{"formula": "InAu3O2 (indium gold oxide)", "sg": "Pmma, #51", "xc": "r²SCAN", "E_f [eV atom⁻¹]": -0.13}
{"formula": "Na4Cd2CS2", "sg": "P4/mmm, #123", "xc": "PET-MAD-S 1.6 (machine-learned potential)", "E_f [eV atom⁻¹]": -0.18}
{"formula": "MgBi2TiO6 (magnesium bismuth titanium oxide)", "sg": "R3, #146", "xc": "LDA", "E_f [eV atom⁻¹]": -2.46}
{"formula": "SiGe", "sg": "P63/mmc, #194", "xc": "PW91", "E_f [eV atom⁻¹]": 0.37}
{"formula": "ScBN2", "sg": "P-6m2, #187", "xc": "PET-OMat-S (machine-learned potential)", "E_f [eV atom⁻¹]": -0.15}
{"formula": "Fe2RuZn intermetallic", "sg": "Fm-3m, #225", "xc": "SevenNet-l3i5 (machine-learned potential)", "E_f [eV atom⁻¹]": 0.09}
{"formula": "Pb2Sb2Te5", "sg": "Cm, #8", "xc": "SevenNet-l3i5 (machine-learned potential)", "E_f [eV atom⁻¹]": -0.21}
{"formula": "kalsilite (KAlSiO4)", "sg": "P63", "xc": "SCAN", "E_f [eV atom⁻¹]": -3.10, "lab value": "formation enthalpy -3.1268 eV/atom (kalsilite, 298 K)"}